Formula & Case & Functional & Remark & Result \\
\hline
ZnSe:N (F-43m, N_N = 6.9×10²⁰ cm⁻³, 3.12% of Se sites) & periodic array of neutral dopants, at the undoped r2SCAN lattice, no spin-orbit coupling & HSE06 on r2SCAN geometries & not checked against measurements & p/NA 1; calculated host bandgap before doping 2.381 eV \\
heavily mercury-doped InAs (F-43m, 1.1×10²¹ dopant atoms/cm³ on 6.25% of the indium sites) & periodic array of neutral dopants, at the undoped r2SCAN+rVV10 lattice, no spin-orbit coupling & HSE06 on r2SCAN geometries & not checked against measurements & p/NA 1; calculated host bandgap before doping 0.377 eV \\
AlAs:Zn (F-43m, N_Zn = 6.8×10²⁰ cm⁻³, 3.12% of Al sites) & periodic array of neutral dopants, at the undoped r2SCAN lattice, no spin-orbit coupling & TASK on r2SCAN geometries & not checked against measurements & p/NA 1 \\
AlSb (F-43m) with Be on 6.25% of the Al sites (1.1×10²¹ cm⁻³) & periodic array of neutral dopants, at the undoped r2SCAN+rVV10 lattice, no spin-orbit coupling & r²SCAN & not checked against measurements & p/NA 1 \\
γ-InSe (R3m) with Cd on 2% of the In sites (3.4×10²⁰ cm⁻³) & bulk layered crystal, periodic array of neutral dopants, site beside 3 Se and 1 In (in its layer's upper half, along z), at the undoped r2SCAN+rVV10 lattice, site symmetry 3m, no spin-orbit coupling & TASK on r2SCAN+rVV10 geometries & not checked against measurements; another form is close in energy, and other methods may prefer it & p/NA 1 \\
γ-InSe (R3m) with P on 3.12% of the Se sites (5.3×10²⁰ cm⁻³) & bulk layered crystal, periodic array of neutral dopants, site beside 3 In (in its layer's lower half, along z), at the undoped r2SCAN+rVV10 lattice, site symmetry 3m, no spin-orbit coupling & TASK on r2SCAN+rVV10 geometries & not checked against measurements; another form is close in energy, and other methods may prefer it & p/NA 1 \\
GaP (F-43m) with Cd on 3.12% of the Ga sites (7.7×10²⁰ cm⁻³) & periodic array of neutral dopants, at the undoped r2SCAN lattice, no spin-orbit coupling & TASK on r2SCAN geometries & not checked against measurements & p/NA 1 \\
Ge (Fd-3m) with Cd on 0.781% of the Ge sites (3.4×10²⁰ cm⁻³) & periodic array of neutral dopants, at the undoped r2SCAN lattice, no spin-orbit coupling, conduction band edge taken at L & TASK on r2SCAN geometries & not checked against measurements; one dopant per cell can't show mixed charge states & p/NA 2 \\
c-Ge (Fd-3m) at a substitutional Be doping level of 6.8×10²⁰ cm⁻³ (atomic fraction 1.56%) & periodic array of neutral dopants, at the undoped r2SCAN lattice, no spin-orbit coupling, conduction band edge taken at L & LAK on r2SCAN geometries & not checked against measurements & p/NA 2 \\
InSb:C (F-43m, N_C = 9.0×10²⁰ cm⁻³, 6.25% of Sb sites) & periodic array of neutral dopants, at the undoped r2SCAN+rVV10 lattice, no spin-orbit coupling & LAK on r2SCAN geometries & not checked against measurements & p/NA 1 \\